Computed values

Crystal; System; Functional; Remark; Result
interstitial O near the interface of SiO2 on Si0.75Ge0.25(001) strained to Si; 1.9 Å into the amorphous SiO2 from interface 1, bonded to 1 Ge + 2 Si at charge +1, bonded to 2 Si at charge -2; r²SCAN; "one site in one model; one charge is only metastable; the same calculation in HSE06 missed its lab check"; Fermi level position above the Si0.75Ge0.25 VBM where the stable charge state changes between 0 and -1 1.75 eV
Ge interstitial near the interface between HfO2/SiO2 and Si0.75Ge0.25(001) strained to Si; 0.3 Å into the Si0.75Ge0.25 from interface 4, the lower (001) face of Si0.75Ge0.25 against SiO2, bonded to 3 Ge + 2 Si at charge +2, bonded to 1 Ge + 1 H + 1 Si at charge -1; HSE; "one site in one model; one charge is only metastable; the defect moves or rebonds away from this site; this method missed its lab check"; "Fermi level position above the Si0.75Ge0.25 VBM where the stable charge state changes between +2 and 0 -0.23 eV; E_CBM(Si0.75Ge0.25) − ε(+2/0) 1.14 eV; ε(+2/0) − E_VBM, a-HfO2 3.28 eV; trap level (+2/0) below E_C of a-HfO2 2.28 eV; ε(+2/0) − E_VBM, a-SiO2 3.84 eV; trap level (+2/0) below E_C of a-SiO2 3.63 eV"
Si vacancy near the interface of pseudomorphic Si0.75Ge0.25 on Si(001); within Si0.75Ge0.25, 3.4 Å from interface no. 1; TASK; "one site in one model; a nearby site is lower; a lower state of another sort isn't counted; the same calculation in HSE06 missed its lab check"; Fermi level position above the Si0.75Ge0.25 VBM where the stable charge state changes between 0 and -2 0.22 eV